Crystal	Case	Theory	Remark	Result
amorphous gallium zinc oxide with an atomic Ga:Zn ratio of 2:1	Ga atom (bonded to 4 O at 1.82 to 1.90 Å) (the lower in coupling of 2 such), pristine, quenched model 4	r²SCAN	such values missed their lab check; a learned potential made the glass	⁷¹Ga quadrupolar coupling constant C_Q -16.6 MHz; quadrupolar asymmetry 0.79
amorphous indium gallium oxide with an atomic In:Ga ratio of 1:5	Ga atom (bonded to 4 O; 2.39 Å from the defect) at an O vacancy with one H 4.1 Å away (charge +1; as H on metal; the missing O was bonded to 3 Ga; the metals nearest to the vacant site are Ga at 2.2 Å, Ga at 2.6 Å, Ga at 2.9 Å, Ga at 3.1 Å and Ga at 3.1 Å)	LAK on r2SCAN geometries	such values missed their lab check; a learned potential made the glass; the sign means little, as η is near 1	⁷¹Ga quadrupolar coupling constant C_Q -15.8 MHz
amorphous indium gallium oxide with an atomic In:Ga ratio of 1:2	Ga atom (bonded to 4 O; 3.27 Å from the defect) at interstitial H (charge -1; as H on metal; nearest metals Ga at 1.5 Å, Ga at 1.9 Å, Ga at 2.8 Å, In at 3.0 Å and Ga at 3.1 Å)	r²SCAN	such values missed their lab check; a learned potential made the glass; usually not the lowest form at this charge; the sign means little, as η is near 1	⁷¹Ga quadrupolar coupling constant C_Q -11.5 MHz; quadrupolar asymmetry 0.94
amorphous In-Ga-Zn oxide (In:Ga:Zn = 1:4:1)	Ga atom (bonded to 5 O at 1.86 to 2.06 Å), defect-free, quenched sample 4	HSE06 on r2SCAN geometries	such values missed their lab check; a learned potential made the glass	⁷¹Ga quadrupolar coupling constant C_Q -12.8 MHz
amorphous gallium zinc oxide with an atomic Ga:Zn ratio of 5:1	Ga atom (bonded to 4 O at 1.80 to 1.87 Å) (the higher in coupling of 2 such), pristine, quenched model 3	r²SCAN	such values missed their lab check; a learned potential made the glass	⁷¹Ga quadrupolar coupling constant C_Q 18.8 MHz; quadrupolar asymmetry 0.14